Simulation summary

crystal & symmetry & case & method & remark & result & experimental value \\
\hline
Ta$_{3}$MoCo$_{2}$(110) surface & Fmm2 & 6.4 Å thick film & EAM (force field) & - & surface energy 2.3 J/m2 & - \\
As15Te & P1 & middle pair & PBEsol & doubtful & interaction energy of the pair (negative for attraction) -0.080 eV & - \\
InAlN$_{2}$(11$\bar{2}$0) surface & R3m & 6.7 Å thick film & HSE06@PBE & - & theoretical smallest direct gap 2.090 eV & Al0.5In0.5N (alloy, wurtzite, P63mc): optical gap = 2.56 eV (film, sputtered on sapphire, degenerate n-type 10^20-10^21 cm-3, Burstein-Moss shifted) \\
Ni$_{4}$ZnCdO$_{8}$ & I$\bar{4}$ & - & PBEsol & - & formation energy -0.9 eV/atom & - \\
SnMgTiTe$_{4}$ & R3m & isolated sheet, 1 ML & rVV10 & - & formation energy -0.4 eV/atom & - \\
TiPdSi$_{2}$(100) surface & Pmn2$_{1}$ & 7.8 Å thick film & PBEsol & - & mean distance to the nearest neighbour 2.493 Å; distance between the film's outermost nuclei 6.084 Å; shortest distance between two atoms 2.450 Å & - \\
Sc$_{2}$TaNbO$_{8}$ & Cm & - & MACE-MPA-0+D3(BJ) (machine-learned potential) & - & elastic Debye temperature 455.6 K & - \\
ZrTiN$_{2}$(010) surface & Pmmn & 8.9 Å thick film & PBE & - & mean distance to the nearest neighbour 2.127 Å; distance between the film's outermost nuclei 6.784 Å; shortest distance between two atoms 2.035 Å & - \\
SrHg & Pm$\bar{3}$m & In replacing Hg, 1/16 substitution & PBEsol & - & density of states within about 0.4 eV of the Fermi level 0.668 states/eV per atom & - \\
1T-SnSSe & - & isolated sheet, 5-layer-thick film & r²SCAN+D3(BJ) & - & electron effective mass 0.35 m_e & - \\
MgZnSi$_{2}$N$_{4}$ & Pc & neutral vacant N site (site 4 of 4), 32-site supercell, all Δμ = 0 relative to the elemental phases & PBE & - & formation energy 5.1 eV & - \\
SiGe & Imm2 & ε$_{biaxial}$ = -1.2%, strain plane (110) & PBE & - & lattice constant a 3.921 Å; lattice constant b 3.991 Å; lattice constant c 5.545 Å & - \\
In2Ga2SeSTe2 & - & atomically thin sheet & PET-MAD-S 1.6 (machine-learned potential) & doubtful: the cell and its end members may not have kept one structure & energy of mixing from InGaSeTe and InGaSTe as such sheets -0.260 meV/atom & - \\
Al2NP & P3m1 & (11-20) surface, 8.7 Å film & PBE & - & mean distance to the nearest neighbour 1.987 Å; distance between the film's outermost nuclei 8.066 Å; shortest distance between two atoms 1.811 Å & - \\
Al$_{5}$P$_{3}$As$_{2}$ & R3m & - & MACE-MPA-0 (machine-learned potential) & - & volume 22 Å³/atom & - \\
LaNi$_{2}$As$_{2}$ & Cmme & Zn replacing Ni (4-fold site), 1/12 substitution & MS2 & - & density of states within about 0.4 eV of the Fermi level 0.418 states/eV per atom & - \\